DFT results

Formula & Symmetry & System & observed & Theory & Remark & Result \\
\hline
HfVPd2Si4 & P4/mmm, no. 123 & - & - & r2SCAN & - & atomic volume 14.3 Å³ per atom \\
Ba4BiTaO8 & Cmmm, no. 65 & - & - & SevenNet-0+D3(BJ) (machine-learned potential) & - & E_form -2.67 eV atom⁻¹ \\
RbBrF2 & P63/mmc & +2.25% shear strain between [0001] and [1-100] & - & LDA (VWN) & - & calculated energy gap 2.73 eV \\
LiNaSO4 & I-4 & - & - & TM & - & m_e* 0.60 m0 \\
ordered In0.4Al0.6As & R-3m, no. 166 & - & - & r2SCAN & - & calculated energy gap 0.00 eV \\
TlPF4 & C2 & - & - & PBEsol & - & low-frequency dielectric constant 18.0 \\
LaAgMgAl4 & P4/mmm, no. 123 & - & - & LDA & - & atomic volume 20.3 Å³ per atom \\
BiIn2SbTe6 & Cm, no. 8 & - & - & r²SCAN+D3(BJ) & - & atomic volume 32.7 Å³ per atom \\
full-Heusler TiFe2Ge & Fm-3m, no. 225 & - & - & r2SCAN & - & calculated energy gap 0.51 eV \\
Na2TeCl4I2 & I4/m, no. 87 & - & - & vdW-DF3-opt2 & doubtful: it includes the strain energy of another functional's geometry & E_form -1.15 eV atom⁻¹ \\
Be2Ru & P6_3/mmc, no. 194 & - & - & optPBE-vdW & - & atomic volume 9.7 Å³ per atom \\
rocksaline MgMoN2 & - & - & - & PBE0-1/3 & - & calculated energy gap 2.35 eV \\
Pd3Mg2In & P-3m1, no. 164 & - & - & OFR2 & - & density of electronic states g(E) within roughly 0.4 eV on either side of the Fermi level 0.381 states/eV per atom; energy of mixing ΔE_mix (reference states: PdIn and PdMg, both in space group Pm-3m) -39.89 meV atom⁻¹ \\
A15 Fe & Pm-3n & - & Fe (fcc, Fm-3m): ordered moment 0.7 μB (for Fe, metastable fcc phase) & AM05 & - & density of electronic states g(E) within roughly 0.2 eV on either side of the Fermi level 1.161 states/eV per atom; electron spin polarization in an energy window around E_F -20.27 %; largest atomic spin magnetic moment 2.419 μ_B \\
GdSH & P63/mmc & - & - & r2SCAN & - & net magnetization 2.33 μB/atom \\
Ag6SbAsO8 & P23, no. 195 & - & - & PBEsol & - & calculated energy gap 0.00 eV \\